Task: estimate the rev-vdW-DF2 result for NO adsorbed on Ni-terminated δ-Ni2Si(100) (axes b < a < c).
Answer: shortest adsorbate-to-substrate N–Ni bond distance 1.67 Å and nitrogen–oxygen bond length in the adsorbate 1.16 Å

Q: What does rev-vdW-DF2 give for atomic nitrogen adsorbate on unpassivated NiAl(110) (coverage 1.08 per nm²) (remark: a bond of the surface opens)?
A: The shortest N(adsorbate)-Ni(surface) bond length is 1.88 Å.